formula  space group  theory  result
La3Al2Sn4  C2/m  r²SCAN  interband contribution to ε2 at 0.5 eV 64; interband contribution to ε2 at 0.75 eV 44; interband contribution to ε2 at 1 eV 33; interband contribution to ε2 at 1.25 eV 29; interband contribution to ε2 at 1.5 eV 29; interband contribution to ε2 at 2 eV 19
LaCrFeP2  I-4m2  r²SCAN  interband contribution to ε2 at 0.5 eV 63; interband contribution to ε2 at 0.75 eV 46; interband contribution to ε2 at 1 eV 30; interband contribution to ε2 at 1.25 eV 24; interband contribution to ε2 at 1.5 eV 20; interband contribution to ε2 at 2 eV 19
Mg2ZrIn4  I4/mmm  r²SCAN  interband contribution to ε2 at 3 eV 15; interband contribution to ε2 at 5 eV 6.7
hexagonal Mg4RhPtIn2  P-6m2  r²SCAN  interband contribution to ε2 at 0.5 eV 51; interband contribution to ε2 at 0.75 eV 28; interband contribution to ε2 at 1 eV 16; interband contribution to ε2 at 1.25 eV 12; interband contribution to ε2 at 1.5 eV 10; interband contribution to ε2 at 2 eV 16
Tm2Ni2In  Cmmm  r²SCAN  interband contribution to ε2 at 0.5 eV 69; interband contribution to ε2 at 0.75 eV 45; interband contribution to ε2 at 1 eV 28; interband contribution to ε2 at 1.25 eV 21; interband contribution to ε2 at 1.5 eV 23; interband contribution to ε2 at 2 eV 15
CaBi3  P-1  r2SCAN+rVV10  interband contribution to ε2 at 3 eV 14; interband contribution to ε2 at 5 eV 6.1
monoclinic Ba2LaAl2As4  C2/m  r2SCAN+rVV10  interband contribution to ε2 at 3 eV 9.2; interband contribution to ε2 at 5 eV 11
LaRuRhB2  F222  r²SCAN  interband contribution to ε2 at 3 eV 16; interband contribution to ε2 at 5 eV 8.1